First-principles data

According to HSE06+D3(BJ), AsIn3Sb2(100) surface (I-4m2) (4.5 Å thin film) has an electron affinity of 3.66 eV.
In the lab, O3Ti2 (R-3c) shows a work function of 3.9 eV (single crystal, (10-12) face, UHV cleaved). At the PBE level, α-O3Ti2(0001) surface (7.0 Å thin film) shows a work function of 3.16 eV.
According to PBE+D3(BJ), a neutral missing indium atom in ordered In0.5Ga0.5S (R3m) (28-atom supercell) (remark: doubtful: the moment doesn't fit the electron count, so bands are partly filled on this k-mesh) has a calculated widest gap near the Fermi level of 0.588 eV and a calculated gap between filled and empty levels of 0.000 eV.
At the PBE level, Sc2Al3In3O12 (R3) (remark: doubtful: it includes the strain energy of another functional's geometry) shows a formation energy of -2.49 eV/atom.
According to PBEsol, a zinc dopant on an aluminum site (next to 4 Al, 2 Cu and 6 Ti) in Al3CuTi2 (Cm) (doped with 5.56% zinc) has a density of states within about 0.4 eV of the Fermi level of 0.737 states/eV per atom.
At the HSEsol level, CdPbSeTe (R3m) (remark: doubtful: the step to a band edge, which was taken from another method's bands, may not hold here) shows a calculated smallest direct gap of 1.211 eV.
According to r²SCAN, InN5Sc3Y (I4mm) has a formation energy of -1.63 eV/atom.
According to PBE, LaScGe2Si2 (P2) has a density of states within about 0.4 eV of the Fermi level of 0.460 states/eV per atom.
At the PBEsol level, ordered W0.75Mo0.25 (Cmmm) shows a lattice constant a of 3.149 Å, a lattice constant b of 4.462 Å and a lattice constant c of 17.80 Å.
In experiments on bulk MgO (rock-salt, Fm-3m), the band gap is 8.0 eV (approximate value). At the HSE06 level, B4 MgO(11-20) surface (8.3 Å thin film) shows a calculated smallest direct gap of 4.558 eV.
According to PET-OMAD-S+D3(BJ) (machine-learned potential), ordered AlAs0.125P0.125Sb0.75 (Amm2) has a formation energy of -0.11 eV/atom.
In experiments on HfN (Fm-3m), the Poisson's ratio is 0.25 (cubic) and the Debye temperature is 421 K (B1, calorimetric, computed per mole of metal atoms, not per mole of all atoms, low-temperature specific heat). According to WC, delta-HfN has a Poisson's ratio (Hill average) of 0.255, a longitudinal speed of sound in a polycrystal of 6.048 km/s, a transverse speed of sound in a polycrystal of 3.466 km/s and an elastic Debye temperature of 508.1 K.